Computed values

* amorphous HfO2 with adsorbed O-Ru(C6H6)(chd·H)* (OH density 6.7 per nm²) from the addition of Ru(C6H6)(chd) to O-H* with no gas-phase byproduct, reaction Ru(C6H6)(chd·H)* + H2 → RuH(C6H6)(chd·H)* + H* (with that H on an atom that held the fragment), 1.19 nm² surface unit cell: r2SCAN+rVV10 (remark: one patch of a glass that a learned potential made) newly formed H-O bond length in the product 0.97 Å, newly formed Ru-H bond length in the product 1.63 Å
* α-cristobalite SiO2(101) surface with 4.9 NH2 groups per nm², reaction Ru(tmm)(CO)3 → Ru(tmm)(CO)2* + CO (Ru(tmm)(CO)3 = tricarbonyl(trimethylenemethane)ruthenium), 10 Pa gas pressure, 1.63 nm² cell: transition-state theory on r2SCAN+rVV10 (remark: this method missed its lab check on sticking probabilities; a lower path may exist; the slab has a lower form; the surface is metastable, as it has a lower form) k_B T² d ln k/dT for the reaction from the adsorbed state at 250 °C 1.58 eV, log10(A / s⁻¹) for the reaction from the adsorbed state at 250 °C 13.0, log10 of the rate constant from the adsorbed state in s⁻¹ at 250 °C -2.2, lg(k_rev/s⁻¹), T = 250 °C 5.8, decadic logarithm of the reaction probability per incident molecule at 250 °C -14.7
* clean ruthenium (0001) surface, H2O adsorbed on a full inhibitor layer of butyl(dimethylamino)dimethylsilane (bound by SiMe2(nBu)(NMe2) → SiC8H20N* + ½ H2; 1.9 per nm²), 1.57 nm² surface unit cell: r2SCAN+rVV10 (remark: this method missed its lab check on layers' densities and losses) ΔE_ads for the molecularly adsorbed state (negative = stable) -0.43 eV
* TiN(111) with a full monolayer of O at the next-layer N lattice sites and 1/3 ML H bonded to O, reaction Ru(cymene)(chd) → Ru(cymene)* + chd (with further changes of bonds; Ru(cymene)(chd) = (1,3-cyclohexadiene)(p-cymene)ruthenium), 0.93 nm² surface unit cell: r2SCAN+rVV10 (remark: other bonds change too) newly formed Ru-O bond length in the product 2.06 Å